Q: What does DFT-r2SCAN give for ZnH4C4O4 (C2/c)?
A: The elastic constant (C44) is 9.9 GPa, the elastic constant (C55) is 18.4 GPa, the elastic constant (C66) is 20.7 GPa, the elastic constant (C15) is 21.8 GPa, the elastic constant (C25) is 1.2 GPa and the elastic constant (C35) is 16.5 GPa.

Q: What does DFT-r2SCAN give for Aurivillius-phase W2Bi2O9 (Pbcn)?
A: The elastic constant (C11) is 140 GPa, the elastic constant (C12) is 56.4 GPa, the elastic constant (C13) is 26.0 GPa, the elastic constant (C22) is 151 GPa, the elastic constant (C23) is 18.4 GPa and the elastic constant (C33) is 129 GPa.

Task: estimate the DFT-r2SCAN result for CuSrAs (P-6m2).
Answer: elastic constant (C11) 147 GPa, elastic constant (C12) 42.0 GPa, elastic constant (C13) 25.1 GPa, elastic constant (C33) 108 GPa and elastic constant (C44) 32.4 GPa

Task: estimate the DFT-r2SCAN result for Ag5SF2 (Cm).
Answer: elastic constant (C44) 11.3 GPa, elastic constant (C55) 17.9 GPa, elastic constant (C66) 18.4 GPa, elastic constant (C15) 6.7 GPa, elastic constant (C25) 6.7 GPa and elastic constant (C35) 9.5 GPa